Relaxed structures from a DFT study of Bi on As's site at the Ga core of the Lomer edge dislocation in GaAs (F-43m)

They can include metastable forms and reference structures, such as a clean host or a free molecule. Learned potentials proposed many of the starting structures, and made any amorphous part.

The defect in the dipole's cell (As279BiGa280), relaxed in r2SCAN:
560
Lattice="19.9079 -20.1493 -2.0116 19.9108 20.1493 1.9971 0 0 16.0337" pbc="T T T"
Ga 19.931 -18.006 -0.007
As 22.015 -16.563 -0.008
As 18.061 -16.511 -0.008
Ga 24.43 -12.283 -0.009
Ga 20.438 -12.249 -0.008
Ga 16.544 -12.141 -0.006
Ga 12.63 -11.977 -0.005
As 26.509 -10.881 -0.01
As 18.53 -10.753 -0.006
As 22.452 -10.812 -0.009
As 10.615 -10.673 -0.004
As 14.637 -10.678 -0.006
Ga 8.632 -6.675 -0.003
Ga 12.598 -6.674 -0.005
Ga 16.498 -6.563 -0.006
Ga 20.371 -6.478 -0.008
Ga 24.378 -6.467 -0.01
Ga 28.469 -6.377 -0.011
Ga 32.581 -6.377 -0.012
As 10.615 -5.363 -0.004
As 6.727 -5.223 -0.003
As 14.503 -5.224 -0.005
As 18.36 -5.042 -0.008
As 22.32 -5.028 -0.009
As 26.358 -4.975 -0.01
As 34.692 -4.975 -0.012
As 30.525 -4.854 -0.011
Ga 9.395 -1.232 -0.002
Ga 11.837 -1.233 -0.002
Ga 5.518 -0.85 -0.019
Ga 15.712 -0.849 -0.024
Ga 1.527 -0.746 -0.001
Ga 19.704 -0.746 -0.008
Ga 23.734 -0.7 -0.009
Ga 37.317 -0.7 -0.014
Ga 27.821 -0.621 -0.01
Ga 33.23 -0.62 -0.012
As 19.543 -19.407 1.998
Ga 18.287 -15.095 1.997
Ga 22.251 -15.141 1.996
As 20.324 -13.671 1.997
As 24.34 -13.735 1.996
As 16.474 -13.517 1.999
Ga 18.53 -9.359 1.998
Ga 22.454 -9.367 1.995
Ga 26.498 -9.39 1.994
Ga 30.525 -9.399 1.996
Ga 10.615 -9.331 2
Ga 14.627 -9.332 1.998
As 8.606 -8.017 2.001
As 12.624 -8.016 1.999
As 16.578 -7.932 1.998
As 20.472 -7.901 1.996
As 24.463 -7.927 1.994
As 28.511 -7.874 1.994
Ga 10.615 -4.03 2
Ga 6.843 -3.861 2.001
Ga 14.389 -3.862 1.999
Ga 18.168 -3.631 1.997
Ga 22.134 -3.597 1.995
Ga 26.223 -3.519 1.994
Ga 34.828 -3.52 1.992
Ga 30.526 -3.36 1.993
As 8.792 -2.511 2
As 12.439 -2.513 2
As 5.107 -2.224 2.002
As 16.123 -2.224 1.997
As 20.055 -2.152 1.997
As 24.063 -2.118 1.995
As 36.987 -2.119 1.99
As 28.225 -2.023 1.994
As 32.826 -2.023 1.992
Ga 7.993 1.812 2.002
Ga 13.239 1.812 1.998
Ga 4.011 2.095 2.004
Ga 17.221 2.095 1.997
Ga 21.209 2.143 1.996
Ga 25.136 2.205 1.996
Ga 35.915 2.206 1.99
Ga 28.794 2.682 1.994
Ga 32.257 2.682 1.992
Bi 10.615 2.984 2
As 6.175 3.473 2.002
As 15.056 3.472 1.999
As 19.125 3.586 1.997
As 23.079 3.638 1.996
As 26.773 3.934 1.994
As 34.278 3.934 1.992
As 30.525 4.279 1.993
Ga 8.601 7.724 2.001
Ga 12.633 7.724 2
Ga 16.711 7.866 1.998
Ga 20.704 7.9 1.997
Ga 24.597 8.008 1.995
Ga 28.511 8.172 1.994
As 10.617 9.248 2
As 14.632 9.268 1.999
As 18.689 9.336 1.998
As 22.611 9.396 1.996
As 26.503 9.471 1.995
Ga 24.644 13.586 1.995
Ga 16.764 13.682 1.999
Ga 20.771 13.671 1.997
As 18.822 15.122 1.997
As 22.781 15.107 1.996
Ga 19.944 -18.005 4.001
As 22.038 -16.565 4
As 18.07 -16.512 4.001
Ga 24.428 -12.281 4.001
Ga 20.437 -12.248 4.001
Ga 16.543 -12.141 4.003
Ga 12.63 -11.977 4.004
As 26.501 -10.87 4.005
As 18.53 -10.753 4.002
As 22.45 -10.811 4
As 10.615 -10.673 4.004
As 14.637 -10.677 4.003
Ga 8.632 -6.675 4.005
Ga 12.598 -6.674 4.003
Ga 16.498 -6.563 4.003
Ga 20.371 -6.478 4.001
Ga 24.378 -6.467 3.999
Ga 28.469 -6.376 3.998
Ga 32.582 -6.377 3.997
As 10.614 -5.363 4.004
As 6.727 -5.223 4.005
As 14.504 -5.224 4.003
As 18.36 -5.042 4.002
As 22.32 -5.027 4
As 26.358 -4.974 3.998
As 34.692 -4.974 3.996
As 30.525 -4.853 3.997
Ga 9.394 -1.231 4.002
Ga 11.837 -1.233 4.003
Ga 5.518 -0.85 4.024
Ga 15.712 -0.849 4.019
Ga 1.528 -0.746 4.008
Ga 19.703 -0.746 4.001
Ga 23.734 -0.7 4
Ga 37.317 -0.699 3.995
Ga 27.821 -0.621 3.998
Ga 33.23 -0.62 3.996
As 7.69 0.487 4.037
As 13.539 0.487 4.034
As 3.658 0.687 4.009
As 17.572 0.687 4.002
As 21.596 0.743 4.001
As 25.627 0.817 4
As 35.424 0.818 3.995
As 29.282 1.344 3.998
As 31.769 1.345 3.997
Ga 6.393 4.909 4.013
Ga 14.839 4.909 4.009
Ga 18.89 5.008 4.002
Ga 22.854 5.053 4.001
Ga 26.681 5.306 3.999
Ga 34.371 5.307 3.996
Ga 30.526 5.579 3.997
As 8.564 6.24 4.025
As 12.668 6.239 4.024
As 16.8 6.414 4.004
As 20.817 6.478 4.002
As 24.666 6.631 3.999
As 28.516 6.838 3.998
As 32.535 6.838 3.997
Ga 14.644 10.759 4.004
Ga 18.687 10.782 4.002
Ga 22.612 10.79 4
Ga 26.514 10.816 3.999
As 16.679 12.222 4.003
As 20.669 12.248 4.001
As 24.564 12.217 3.999
As 12.63 12.276 4.004
Ga 22.974 16.518 4.001
Ga 19.008 16.552 4.002
As 21.087 17.998 4.001
Ga 10.616 4.713 4.112
As 19.552 -19.405 6.006
Ga 18.29 -15.095 6.005
Ga 22.256 -15.141 6.004
As 20.327 -13.672 6.005
As 24.344 -13.736 6.004
As 16.475 -13.518 6.007
Ga 18.529 -9.359 6.006
Ga 22.454 -9.366 6.004
Ga 26.495 -9.384 6.007
Ga 30.525 -9.398 6.003
Ga 10.615 -9.331 6.008
Ga 14.626 -9.332 6.007
As 8.606 -8.017 6.01
As 12.623 -8.016 6.008
As 16.577 -7.932 6.007
As 20.471 -7.9 6.005
As 24.46 -7.923 6.005
As 28.511 -7.872 6.003
Ga 10.615 -4.033 6.01
Ga 6.845 -3.863 6.009
Ga 14.387 -3.863 6.008
Ga 18.172 -3.636 6.01
Ga 22.133 -3.596 6.004
Ga 26.223 -3.519 6.002
Ga 34.828 -3.519 6.001
Ga 30.526 -3.359 6.001
As 8.793 -2.513 6.007
As 12.438 -2.515 6.007
As 5.104 -2.231 6.025
As 16.126 -2.23 6.019
As 20.054 -2.151 6.006
As 24.062 -2.118 6.004
As 36.988 -2.118 5.999
As 28.225 -2.022 6.002
As 32.826 -2.022 6
Ga 8.166 1.91 6.015
Ga 13.065 1.911 6.011
Ga 4.043 2.093 6.011
Ga 17.189 2.093 6.004
Ga 21.196 2.144 6.004
Ga 25.131 2.205 6.004
Ga 35.921 2.206 5.999
Ga 28.792 2.682 6.002
Ga 32.259 2.682 6.001
As 10.616 3.114 6.045
As 6.229 3.468 6.014
As 15.003 3.467 6.011
As 19.102 3.584 6.006
As 23.071 3.637 6.005
As 26.77 3.933 6.003
As 34.281 3.933 6
As 30.525 4.278 6.001
Ga 8.586 7.739 6.021
Ga 12.648 7.739 6.019
Ga 16.713 7.868 6.008
Ga 20.705 7.901 6.006
Ga 24.597 8.008 6.004
Ga 28.511 8.172 6.003
As 10.616 9.248 6.013
As 14.64 9.279 6.014
As 18.691 9.337 6.007
As 22.611 9.397 6.004
As 26.504 9.471 6.003
Ga 24.644 13.586 6.003
Ga 16.764 13.682 6.007
Ga 20.771 13.671 6.006
As 18.822 15.122 6.006
As 22.781 15.107 6.005
Ga 19.948 -18.004 8.01
As 22.042 -16.565 8.009
As 18.072 -16.512 8.009
Ga 24.431 -12.281 8.007
Ga 20.439 -12.249 8.009
Ga 16.544 -12.141 8.011
Ga 12.63 -11.978 8.012
As 26.508 -10.879 8.007
As 18.53 -10.754 8.01
As 22.452 -10.812 8.007
As 10.615 -10.674 8.012
As 14.637 -10.678 8.011
Ga 8.633 -6.676 8.014
Ga 12.597 -6.675 8.012
Ga 16.497 -6.564 8.011
Ga 20.371 -6.479 8.011
Ga 24.375 -6.463 8.007
Ga 28.469 -6.374 8.006
Ga 32.582 -6.374 8.005
As 10.615 -5.363 8.014
As 6.729 -5.224 8.014
As 14.502 -5.225 8.012
As 18.359 -5.044 8.013
As 22.317 -5.025 8.009
As 26.357 -4.973 8.007
As 34.693 -4.973 8.005
As 30.525 -4.851 8.006
Ga 9.398 -1.238 8.012
Ga 11.833 -1.239 8.012
Ga 5.547 -0.826 8.017
Ga 15.682 -0.825 8.012
Ga 1.537 -0.745 8.016
Ga 19.695 -0.744 8.009
Ga 23.729 -0.699 8.008
Ga 37.321 -0.698 8.003
Ga 27.82 -0.62 8.007
Ga 33.231 -0.62 8.005
As 7.745 0.526 8.017
As 13.485 0.526 8.013
As 3.673 0.693 8.017
As 17.557 0.693 8.011
As 21.588 0.744 8.009
As 25.624 0.817 8.009
As 35.428 0.818 8.003
As 29.282 1.344 8.006
As 31.769 1.345 8.005
Ga 10.616 4.633 8.033
Ga 6.402 4.914 8.017
Ga 14.831 4.914 8.014
Ga 18.885 5.008 8.01
Ga 22.851 5.053 8.009
Ga 26.68 5.306 8.007
Ga 34.372 5.306 8.004
Ga 30.526 5.578 8.005
As 8.58 6.218 8.016
As 12.652 6.218 8.014
As 16.796 6.413 8.011
As 20.814 6.476 8.01
As 24.665 6.631 8.007
As 28.516 6.837 8.006
As 32.535 6.837 8.005
Ga 14.647 10.765 8.016
Ga 18.688 10.783 8.011
Ga 22.612 10.79 8.009
Ga 26.515 10.816 8.007
As 16.682 12.226 8.014
As 20.67 12.249 8.01
As 24.564 12.217 8.008
As 12.631 12.278 8.014
Ga 22.97 16.513 8.014
Ga 19.009 16.554 8.01
As 21.088 17.999 8.01
As 19.552 -19.405 10.014
Ga 18.29 -15.095 10.014
Ga 22.256 -15.141 10.013
As 20.327 -13.672 10.013
As 24.344 -13.736 10.011
As 16.475 -13.518 10.015
Ga 18.529 -9.36 10.014
Ga 22.455 -9.367 10.011
Ga 26.495 -9.384 10.007
Ga 30.525 -9.398 10.008
Ga 10.615 -9.332 10.017
Ga 14.626 -9.333 10.015
As 8.606 -8.018 10.018
As 12.623 -8.018 10.016
As 16.577 -7.933 10.015
As 20.472 -7.903 10.013
As 24.46 -7.924 10.009
As 28.511 -7.872 10.009
Ga 10.615 -4.03 10.017
Ga 6.846 -3.864 10.018
Ga 14.386 -3.864 10.016
Ga 18.163 -3.627 10.014
Ga 22.131 -3.595 10.013
Ga 26.221 -3.518 10.011
Ga 34.83 -3.519 10.009
Ga 30.526 -3.359 10.01
As 8.791 -2.512 10.017
As 12.44 -2.513 10.017
As 5.118 -2.218 10.02
As 16.113 -2.217 10.014
As 20.05 -2.149 10.014
As 24.059 -2.117 10.012
As 36.991 -2.117 10.008
As 28.224 -2.022 10.011
As 32.827 -2.022 10.009
Ga 8.181 1.909 10.019
Ga 13.051 1.909 10.015
Ga 4.052 2.098 10.02
Ga 17.18 2.098 10.014
Ga 21.192 2.145 10.013
Ga 25.129 2.206 10.013
Ga 35.922 2.207 10.007
Ga 28.792 2.682 10.011
Ga 32.259 2.682 10.009
As 10.615 3.103 10.017
As 6.239 3.468 10.019
As 14.993 3.467 10.015
As 19.098 3.584 10.014
As 23.068 3.637 10.013
As 26.77 3.933 10.011
As 34.281 3.933 10.009
As 30.525 4.278 10.01
Ga 8.597 7.723 10.018
Ga 12.637 7.722 10.016
Ga 16.711 7.867 10.015
Ga 20.703 7.9 10.013
Ga 24.597 8.008 10.012
Ga 28.511 8.171 10.01
As 10.617 9.245 10.017
As 14.632 9.27 10.016
As 18.689 9.336 10.015
As 22.611 9.396 10.012
As 26.503 9.47 10.011
Ga 24.645 13.586 10.012
Ga 16.767 13.686 10.016
Ga 20.771 13.67 10.016
As 18.824 15.124 10.015
As 22.781 15.105 10.017
Ga 19.944 -18.005 12.018
As 22.038 -16.565 12.017
As 18.07 -16.511 12.017
Ga 24.428 -12.281 12.014
Ga 20.437 -12.248 12.017
Ga 16.543 -12.141 12.019
Ga 12.63 -11.978 12.02
As 26.501 -10.87 12.008
As 18.53 -10.753 12.018
As 22.451 -10.812 12.016
As 10.615 -10.673 12.021
As 14.637 -10.678 12.02
Ga 8.632 -6.677 12.021
Ga 12.598 -6.676 12.019
Ga 16.497 -6.565 12.019
Ga 20.372 -6.48 12.015
Ga 24.378 -6.467 12.015
Ga 28.469 -6.377 12.014
Ga 32.582 -6.377 12.013
As 10.615 -5.364 12.02
As 6.728 -5.225 12.022
As 14.503 -5.225 12.02
As 18.36 -5.044 12.014
As 22.319 -5.028 12.016
As 26.357 -4.974 12.015
As 34.693 -4.974 12.013
As 30.525 -4.853 12.014
Ga 9.398 -1.238 12.022
Ga 11.833 -1.239 12.022
Ga 5.547 -0.826 12.022
Ga 15.683 -0.826 12.017
Ga 1.537 -0.744 12.025
Ga 19.694 -0.744 12.018
Ga 23.729 -0.699 12.017
Ga 37.321 -0.698 12.012
Ga 27.819 -0.62 12.015
Ga 33.231 -0.62 12.013
As 7.745 0.525 12.021
As 13.485 0.526 12.017
As 3.673 0.693 12.024
As 17.557 0.693 12.017
As 21.588 0.744 12.017
As 25.624 0.817 12.017
As 35.428 0.818 12.011
As 29.282 1.345 12.015
As 31.769 1.345 12.014
Ga 10.616 4.632 12.001
Ga 6.402 4.914 12.02
Ga 14.831 4.914 12.017
Ga 18.885 5.008 12.018
Ga 22.851 5.053 12.017
Ga 26.68 5.306 12.015
Ga 34.372 5.306 12.013
Ga 30.526 5.578 12.014
As 8.58 6.218 12.02
As 12.652 6.218 12.018
As 16.796 6.413 12.019
As 20.814 6.476 12.018
As 24.665 6.631 12.016
As 28.516 6.837 12.015
As 32.535 6.838 12.013
Ga 14.647 10.765 12.016
Ga 18.687 10.781 12.019
Ga 22.613 10.79 12.016
Ga 26.515 10.815 12.016
As 16.681 12.225 12.018
As 20.669 12.246 12.018
As 24.565 12.216 12.016
As 12.631 12.277 12.019
Ga 22.978 16.521 12.018
Ga 19.011 16.554 12.019
As 21.092 18 12.018
As 19.543 -19.407 14.021
Ga 18.287 -15.095 14.022
Ga 22.251 -15.142 14.021
As 20.324 -13.671 14.021
As 24.34 -13.735 14.019
As 16.474 -13.518 14.023
Ga 18.53 -9.36 14.023
Ga 22.454 -9.367 14.02
Ga 26.498 -9.39 14.019
Ga 30.525 -9.4 14.015
Ga 10.615 -9.331 14.025
Ga 14.626 -9.332 14.024
As 8.606 -8.017 14.026
As 12.624 -8.016 14.025
As 16.577 -7.933 14.024
As 20.472 -7.901 14.021
As 24.463 -7.927 14.02
As 28.511 -7.874 14.018
Ga 10.615 -4.033 14.024
Ga 6.845 -3.864 14.026
Ga 14.387 -3.864 14.024
Ga 18.172 -3.636 14.017
Ga 22.134 -3.597 14.02
Ga 26.223 -3.519 14.019
Ga 34.828 -3.52 14.017
Ga 30.526 -3.36 14.018
As 8.793 -2.513 14.027
As 12.438 -2.515 14.027
As 5.104 -2.232 14.015
As 16.126 -2.231 14.01
As 20.054 -2.151 14.021
As 24.062 -2.118 14.02
As 36.988 -2.118 14.015
As 28.225 -2.023 14.019
As 32.826 -2.023 14.017
Ga 8.166 1.911 14.023
Ga 13.065 1.911 14.019
Ga 4.043 2.093 14.03
Ga 17.189 2.093 14.023
Ga 21.196 2.144 14.021
Ga 25.131 2.205 14.021
Ga 35.921 2.206 14.015
Ga 28.792 2.682 14.019
Ga 32.259 2.682 14.018
As 10.615 3.114 13.989
As 6.229 3.468 14.023
As 15.002 3.468 14.02
As 19.102 3.584 14.022
As 23.071 3.637 14.021
As 26.77 3.933 14.019
As 34.281 3.934 14.017
As 30.525 4.279 14.018
Ga 8.586 7.739 14.015
Ga 12.648 7.739 14.013
Ga 16.713 7.867 14.022
Ga 20.705 7.901 14.021
Ga 24.597 8.008 14.02
Ga 28.511 8.171 14.019
As 10.617 9.248 14.021
As 14.64 9.279 14.017
As 18.69 9.337 14.023
As 22.612 9.396 14.02
As 26.504 9.471 14.02
Ga 24.644 13.585 14.02
Ga 16.764 13.682 14.024
Ga 20.77 13.669 14.021
As 18.822 15.122 14.022
As 22.781 15.105 14.018
Ga 10.616 4.713 15.922
As 7.691 0.487 16
As 13.539 0.487 15.997
As 3.658 0.687 16.032
As 17.572 0.687 16.025
As 21.596 0.743 16.024
As 25.627 0.817 16.025
As 35.424 0.818 16.019
As 29.282 1.344 16.023
As 31.769 1.345 16.022
Ga 6.393 4.909 16.025
Ga 14.839 4.909 16.022
Ga 18.89 5.008 16.026
Ga 22.854 5.053 16.026
Ga 26.681 5.306 16.024
Ga 34.371 5.307 16.021
Ga 30.526 5.579 16.022
As 8.564 6.24 16.011
As 12.668 6.24 16.009
As 16.8 6.413 16.027
As 20.817 6.478 16.026
As 24.666 6.631 16.024
As 28.516 6.838 16.023
As 32.535 6.838 16.022
Ga 14.644 10.759 16.028
Ga 18.687 10.781 16.027
Ga 22.612 10.79 16.025
Ga 26.515 10.816 16.024
As 16.679 12.222 16.028
As 20.669 12.248 16.026
As 24.564 12.217 16.025
As 12.63 12.276 16.029
Ga 22.97 16.513 16.021
Ga 19.008 16.553 16.027
As 21.087 17.998 16.025
